{"compound": "GaN (P63mc) with Ca on 1.39% of the Ga sites (6.1×10²⁰ cm⁻³)", "system": "periodic array of neutral dopants, at the undoped r2SCAN lattice, no spin-orbit coupling", "method": "LAK on r²SCAN geometries", "remark": "not checked against measurements; its carriers are neither clearly free nor bound; the valence band edge is ill-defined", "doping-induced energy shift of the lowest VBM sublevel, minority spin [eV]": -0.084, "spectral weight of the lowest sublevel of the split VB edge for minority spin [%]": 33, "ΔE on doping, 2nd-lowest split VBM level (minority spin) [eV]": 0.074, "spectral weight of the second-lowest minority-spin level derived from the valence-band edge [%]": 64}
{"compound": "cubic BN (F-43m) with Ge at 6.25% of the N positions and a dopant density of 5.3 × 10²¹ /cm³", "system": "neutral dopants in a periodic supercell, lattice constants fixed at the undoped r2SCAN values, -43m site symmetry, without SOC", "method": "HSE06 on r²SCAN geometries", "remark": "not checked against measurements; another form is close in energy, and other methods may prefer it; its carriers are neither clearly free nor bound; the valence band edge is ill-defined", "energy of the lowest majority-spin VBM-derived level relative to the undoped VBM [eV]": -0.794, "spectral weight of the lowest component of the split valence band maximum in the majority-spin channel [%]": 60, "shift of the second-lowest majority-spin VBM-derived level upon doping [eV]": 2.111, "2nd-lowest Ev sublevel spectral weight (majority spin) [%]": 34}
{"compound": "Zn2SnO4 (P4122) doped with 1.5×10^21 cm^-3 Si on Sn sites (12.5% substitution)", "system": "non-SOC calculation, ordered array of neutral impurities, host at its undoped r2SCAN lattice constants", "method": "r2SCAN", "remark": "not checked against measurements", "shift of the lowest VBM sublevel (doped − undoped) [eV]": 0.000, "spectral weight of the lowest sublevel of the split valence band edge [%]": 74, "energy shift upon doping of the second-lowest component of the split valence band maximum [eV]": 0.131, "spectral weight of the second-lowest sublevel of the split valence band edge [%]": 21}
{"compound": "P-4m2 Si3Ge with 2.5×10²⁰ N atoms/cm³ occupying 0.694% of the Si positions", "system": "ordered alloy, periodic array of neutral dopants, site next to 4 Si, undoped r2SCAN lattice, site symmetry m, no SOC", "method": "TASK on r²SCAN geometries", "remark": "not checked against measurements", "energy of the lowest majority-spin VBM-derived level relative to the undoped VBM [eV]": -0.064, "spectral weight of the lowest component of the split valence band maximum in the majority-spin channel [%]": 10, "shift of the second-lowest majority-spin VBM-derived level upon doping [eV]": -0.024, "2nd-lowest Ev sublevel spectral weight (majority spin) [%]": 48, "doping-induced shift of the third-lowest split valence-band-edge level (majority spin) [eV]": 0.042, "percentage spectral weight of the third-lowest split VBM level, majority-spin channel [%]": 37}
{"compound": "silicon-doped GaP (F-43m) with a dopant concentration of 3.9×10²⁰ atoms/cm³ (1.56% of the phosphorus replaced)", "system": "non-SOC calculation, ordered array of neutral impurities, host at its undoped r2SCAN lattice constants", "method": "r2SCAN", "remark": "not checked against measurements", "shift of the lowest VBM sublevel (doped − undoped) [eV]": -0.354, "spectral weight of the lowest sublevel of the split valence band edge [%]": 14, "energy shift upon doping of the second-lowest component of the split valence band maximum [eV]": 0.114, "spectral weight of the second-lowest sublevel of the split valence band edge [%]": 85}
{"compound": "3C-SiC (space group F-43m) doped with 1.5×10²¹ cm⁻³ Cd occupying 3.12% of the Si sites", "system": "non-SOC calculation, ordered array of neutral impurities, host at its undoped r2SCAN lattice constants", "method": "LAK on r²SCAN geometries", "remark": "not checked against measurements; the valence band edge is ill-defined", "energy of the lowest majority-spin VBM-derived level relative to the undoped VBM [eV]": -0.361, "spectral weight of the lowest component of the split valence band maximum in the majority-spin channel [%]": 49, "shift of the second-lowest majority-spin VBM-derived level upon doping [eV]": 0.322, "2nd-lowest Ev sublevel spectral weight (majority spin) [%]": 46}
{"compound": "MgZnO2 (Pmc2₁) containing 6.6×10²⁰ cm⁻³ Sb dopants on Zn sites (Sb occupancy of 3.12% of the Zn sites)", "system": "ordered (non-random) alloy, ordered array of neutral dopants, undoped-host r2SCAN cell, site point group Cs, SOC off", "method": "r2SCAN", "remark": "not checked against measurements; another form is close in energy, and other methods may prefer it", "shift of the lowest VBM sublevel (doped − undoped) [eV]": -0.079, "spectral weight of the lowest sublevel of the split valence band edge [%]": 33, "energy shift upon doping of the second-lowest component of the split valence band maximum [eV]": 0.029, "spectral weight of the second-lowest sublevel of the split valence band edge [%]": 58}
{"compound": "cubic SrTiO3 (Pm-3m) with Ta at 6.25% of the Ti positions and a dopant density of 1.0 × 10²¹ /cm³", "system": "non-SOC calculation, ordered array of neutral impurities, host at its undoped r2SCAN lattice constants", "method": "LAK on r²SCAN geometries", "remark": "not checked against measurements; forms that distort the whole host were lower", "shift of the lowest VBM sublevel (doped − undoped) [eV]": -0.181, "spectral weight of the lowest sublevel of the split valence band edge [%]": 12, "energy shift upon doping of the second-lowest component of the split valence band maximum [eV]": -0.061, "spectral weight of the second-lowest sublevel of the split valence band edge [%]": 88}
{"compound": "In2O3 in the Ia-3 structure with 1.04% substitution of O by Cl (4.8×10²⁰ cm⁻³)", "system": "non-SOC calculation, ordered array of neutral impurities, host at its undoped r2SCAN lattice constants", "method": "TASK on r²SCAN geometries", "remark": "not checked against measurements", "shift of the lowest VBM sublevel (doped − undoped) [eV]": -0.145, "spectral weight of the lowest sublevel of the split valence band edge [%]": 11, "energy shift upon doping of the second-lowest component of the split valence band maximum [eV]": -0.003, "spectral weight of the second-lowest sublevel of the split valence band edge [%]": 87}
{"compound": "germanium-doped AlP (F-43m) with a dopant concentration of 3.8×10²⁰ atoms/cm³ (1.56% of the phosphorus replaced)", "system": "neutral dopants in a periodic supercell, lattice constants fixed at the undoped r2SCAN values, 3m site symmetry, without SOC", "method": "TASK on r²SCAN geometries", "remark": "not checked against measurements; another form is close in energy, and other methods may prefer it; the valence band edge is ill-defined", "energy of the lowest majority-spin VBM-derived level relative to the undoped VBM [eV]": -0.182, "spectral weight of the lowest component of the split valence band maximum in the majority-spin channel [%]": 11, "shift of the second-lowest majority-spin VBM-derived level upon doping [eV]": -0.134, "2nd-lowest Ev sublevel spectral weight (majority spin) [%]": 35, "doping-induced shift of the third-lowest split valence-band-edge level (majority spin) [eV]": 0.149, "percentage spectral weight of the third-lowest split VBM level, majority-spin channel [%]": 22}
{"compound": "diamond (Fd-3m) with 3.12% of the C atoms replaced by Te (5.5×10²¹ cm⁻³)", "system": "neutral dopants in a periodic supercell, lattice constants fixed at the undoped r2SCAN values, 3m site symmetry, without SOC", "method": "TASK on r²SCAN geometries", "remark": "not checked against measurements; another form is close in energy, and other methods may prefer it; its carriers are neither clearly free nor bound", "shift of the lowest VBM sublevel (doped − undoped) [eV]": 0.092, "spectral weight of the lowest sublevel of the split valence band edge [%]": 56, "energy shift upon doping of the second-lowest component of the split valence band maximum [eV]": 0.192, "spectral weight of the second-lowest sublevel of the split valence band edge [%]": 28}
{"compound": "sodium-doped ZnSe (F-43m) with a dopant concentration of 3.4×10²⁰ atoms/cm³ (1.56% of the zinc replaced)", "system": "non-SOC calculation, ordered array of neutral impurities, host at its undoped r2SCAN lattice constants", "method": "TASK on r²SCAN geometries", "remark": "not checked against measurements", "shift of the lowest VBM sublevel (doped − undoped) [eV]": -0.277, "spectral weight of the lowest sublevel of the split valence band edge [%]": 8, "energy shift upon doping of the second-lowest component of the split valence band maximum [eV]": 0.051, "spectral weight of the second-lowest sublevel of the split valence band edge [%]": 90}
{"compound": "In2O3 (Ia-3) with B on 3.12% of the In sites (9.5×10²⁰ cm⁻³)", "system": "periodic array of neutral dopants, site beside 6 O, at the undoped r2SCAN lattice, site symmetry 1, no spin-orbit coupling", "method": "r2SCAN", "remark": "not checked against measurements; another form is close in energy, and other methods may prefer it", "shift of the lowest VBM sublevel (doped − undoped) [eV]": -0.165, "spectral weight of the lowest sublevel of the split valence band edge [%]": 32, "energy shift upon doping of the second-lowest component of the split valence band maximum [eV]": 0.092, "spectral weight of the second-lowest sublevel of the split valence band edge [%]": 45}